First-principles data

Within r2SCAN+rVV10, HgI2Cl [P1] is found to have an electron DOS effective mass of 2.6 m_e, an effective conduction band density of states (300 K) of 1.1e+20 per cm³, an energy separation between the two lowest conduction bands of 0.58 eV, an effective mass of holes of 2.4 m_e, a DOS effective mass m*_DOS (holes) of 4.9 m_e and an effective density of states at the valence band edge at 300 K of 2.7e+20 per cm³.
Within r2SCAN+rVV10, the lanthanum actinium copper selenide LaAcCuSe4 [P2_1/m] is found to have a volume of 25.6 Å³ per atom.
the cesium gold neptunium sulfide CsAuNpS3 [Cmcm] was studied in r2SCAN+rVV10, where its volume equals 26.8 Å³ per atom.
Within r2SCAN, the Sr-Ir-Zn-Ga compound SrIrZnGa [R3m] is found to have a nearest-neighbour Ir–Ga distance of 2.51 Å, a nearest-neighbour Ir–Zn distance of 2.62 Å and a nearest-neighbour Sr–Zn distance of 3.10 Å.
Within r2SCAN, the Ca-Rh-Ga compound Ca2RhGa [P2_1/m] is found to have an ε″ (interband, 3 eV) of 7.8 and an ε″ (interband, 5 eV) of 2.7.
Within r2SCAN, the Yb-Pb compound YbPb3 [Pm-3m] is found to have a 450 nm reflectance of 78 %, a 550 nm reflectance of 80 %, a 633 nm reflectance of 83 % and a 650 nm reflectance of 83 %.
Within r2SCAN, the lithium terbium holmium selenide Li3TbHo2Se6 [C2/m] is found to have a mean Bader atomic volume of lithium of 4.1 Å^3, a mean Bader atomic volume of terbium of 16.6 Å^3, a mean Bader atomic volume of holmium of 15.7 Å^3 and a mean Bader atomic volume of selenium of 36.0 Å^3.
the Ta-V-Mo compound TaV6Mo5 [Cmmm] was studied in r2SCAN, where its n(Ta 5d) per atom summed over filled states equals 4.1, its Ta 5d-band center vs. EF (occupied states) equals -1.94 eV, its n(V 3d) per atom summed over filled states equals 3.9, its V 3d-band center vs. EF (occupied states) equals -1.52 eV, its n(Mo 4d) per atom summed over filled states equals 5.4 and its Mo 4d-band center vs. EF (occupied states) equals -2.09 eV.
Within r2SCAN+U, Ba3CoSn2O9 [P-3m1] is found to have a nearest-neighbour Co–O distance of 1.99 Å, a nearest-neighbour Sn–O distance of 2.05 Å and a nearest-neighbour Ba–O distance of 2.85 Å.
the La-Mg-Pt-Al compound La2Mg3Pt2Al [Cm] was studied in r2SCAN, where its 5d-projected local density of states at the Fermi level per eV per lanthanum atom equals 0.84, its 4f-projected local density of states at the Fermi level per eV per lanthanum atom equals 0.090, its 5d-projected local density of states at the Fermi level per eV per platinum atom equals 0.13 and its 3p-projected local density of states at the Fermi level per eV per aluminum atom equals 0.51.
the La-Y-Ni compound LaY2Ni [Pnma] was studied in r2SCAN, where its 5d-projected local density of states at the Fermi level per eV per lanthanum atom equals 0.70, its 4f-projected local density of states at the Fermi level per eV per lanthanum atom equals 0.076, its 4d-projected local density of states at the Fermi level per eV per yttrium atom equals 0.63 and its 3d-projected local density of states at the Fermi level per eV per nickel atom equals 0.17.
the Ce-Pd-Al compound CePd2Al3 [P6/mmm] was studied in r2SCAN, where its D(EF) equals 0.59 per eV per atom.
Within r2SCAN+rVV10, the potassium cadmium bromide K2Cd3Br8 [C2/m] is found to have an energy above the convex hull of 34 meV per atom, an atomisation energy per atom of 2.68 eV per atom and a density of 4.09 g/cm^3.
the Sc-Co-Ru compound Sc2CoRu [Fm-3m] was studied in r2SCAN, where its 400–700 nm absorption cross section per volume of a sphere in water in the small-particle limit equals 15 μm²/μm³ and its 700–1350 nm absorption cross section per volume of a sphere in water in the small-particle limit equals 5.6 μm²/μm³.
the scandium cobalt carbide Sc3CoC4 [Immm] was studied in r2SCAN, where its incompressibility equals 183 GPa.
Within r2SCAN+rVV10, the silver mercury iodide AgHgI2 [P-1] is found to have a C11 of 31.4 GPa, a C12 of 15.3 GPa, a C13 of 17.6 GPa, a C22 of 20.3 GPa, a C23 of 12.5 GPa and a C33 of 25.4 GPa.
Within r2SCAN, Lu3C2H [Immm] is found to have a mean Bader atomic volume of lutetium of 14.0 Å^3, a mean Bader atomic volume of carbon of 18.3 Å^3 and a mean Bader atomic volume of hydrogen of 10.6 Å^3.
Within r2SCAN, the palladium bismuth telluride Pd6Bi2Te [Immm] is found to have a D(EF) of 0.44 per eV per atom.
Sc4SiTeSe2 [P2/m] was studied in r2SCAN, where its zz component of the Si electric-field-gradient tensor in its principal axis system equals -0.39 ×10²¹ V/m², its ηQ(Si) equals 0.05, its zz component of the Te electric-field-gradient tensor in its principal axis system equals 3.16 ×10²¹ V/m² and its ηQ(Te) equals 0.50.
Within r2SCAN+U+rVV10, Rb2MoCl6 [R-3m] is found to have a formation energy of -1.71 eV per atom. When Rb2MoCl6 (Fm-3m) is measured, the formation enthalpy is -1479 kJ/mol (single crystal, 298 K).
BaGeTeO6 [P-6c2] was studied in r2SCAN, where its zz component of the Ba electric-field-gradient tensor in its principal axis system equals -16.0 ×10²¹ V/m², its ηQ(Ba) equals 0.00, its Ba quadrupolar coupling constant CQ (absolute value) equals 91.3 MHz, its highest NQR transition frequency for Ba equals 45.7 MHz, its zz component of the Ge electric-field-gradient tensor in its principal axis system equals 0.84 ×10²¹ V/m² and its ηQ(Ge) equals 0.00.
Within r2SCAN, the strontium rhodium antimonide SrRh4Sb2 [P4_2/mnm] (remark: metallic, and in good metals electrons carry most of the heat) is found to have a bulk/shear modulus ratio of 2.50, a speed of longitudinal sound waves of 4.81 km s⁻¹, a speed of sound (transverse waves) of 2.45 km s⁻¹, an average speed of sound of 2.75 km s⁻¹, a characteristic Debye temperature Θ of 307 K and a theoretical minimum κL of 0.76 W/(m K).
the barium lanthanum plutonium oxide Ba4LaPu3O12 [C2/m] was studied in r2SCAN+U, where its formation energy equals -3.33 eV per atom.
MnSnO(PO4) [P-1] was studied in r2SCAN+U, where its zz component of the Mn electric-field-gradient tensor in its principal axis system equals 2.65 ×10²¹ V/m², its ηQ(Mn) equals 0.90, its Mn quadrupolar coupling constant CQ (absolute value) equals 21.1 MHz, its highest NQR transition frequency for Mn equals 5.67 MHz, its zz component of the Sn electric-field-gradient tensor in its principal axis system equals -18.5 ×10²¹ V/m² and its ηQ(Sn) equals 0.70.
gamma-CuBr [F-43m] was studied in r2SCAN, where its nearest-neighbour Cu–Br distance equals 2.45 Å.
Within r2SCAN, the Ca-Pd-Al compound CaPd2Al2 [P4/nmm] is found to have a volume of 18.9 Å³ per atom.
Within r2SCAN, the Ca-Zr-Ir-Al compound CaZrIr2Al [I-4m2] is found to have a 400–700 nm absorption cross section per volume of a sphere in water in the small-particle limit of 14 μm²/μm³ and a 700–1350 nm absorption cross section per volume of a sphere in water in the small-particle limit of 6.8 μm²/μm³.
the silver iron bromide Ag3FeBr6 [P2_1] was studied in r2SCAN+U+rVV10, where its formation energy equals -0.48 eV per atom.
the barium gold germanide Ba3Au2Ge2 [Immm] was studied in r2SCAN, where its formation energy equals -0.68 eV per atom.
Within r2SCAN+rVV10, Na3Ce2USe6 [C2/m] is found to have a local magnetic moment on Ce of 1.05 Bohr magnetons and a local magnetic moment on U of 2.62 Bohr magnetons.
Yb(H2SO4)2(HSO4)2 [P-1] was studied in HSE06, where its calculated Eg^dir equals 3.02 eV.
Ti2I5Br [Amm2] was studied in r2SCAN+U+rVV10, where its energy separation to the next valence band of the same spin equals 0.14 eV.